Calculated properties

When CsRbLi₄As₂ in Pmm2, #25 is calculated with PET-MAD-S 1.6+D3(BJ) (machine-learned potential), the V/N is 25.2 Å³ per atom.

We ran MS-B86bl on HgZnTe₂ in R3m, #160 and found that its V/N is 32.1 Å³ per atom.

When SrLa₂AlO in P4/mmm, #123 is calculated with OFR2, the V/N is 25.4 Å³ per atom.

We ran DFT (r2SCAN) on RbScO₂ in P6₃/mmc, #194 (-2% uniaxial strain along [1-100]) and found that its static dielectric constant κ is 16.0.

When LaIr2Zn2B in P4/mmm is calculated with HSE12s, the density of states N(E) averaged over approximately E_F ± 0.2 eV is 0.227 states/eV per atom.

We ran hybrid DFT (HSE06) on LaPtGe₂Si in I4mm, #107 (on the lattice of LaNiGe2Si) and found that its density of states N(E) averaged over approximately E_F ± 0.2 eV is 0.212 states/eV per atom.

We ran rSCAN on YScPt in P4/nmm, #129 and found that its computed band gap E_g is 0.00 eV.

When TiMn₂Ga in Fm3̄m, #225 (+2.4% biaxial strain in the (001) plane, other dimensions held) is calculated with PBEsol+DMFT, the highest long-lived on-site d-electron moment in the paramagnetic (PM) phase is 2.289 Bohr magnetons and the largest unscreened (instantaneous) d-shell local moment is 2.895 Bohr magnetons.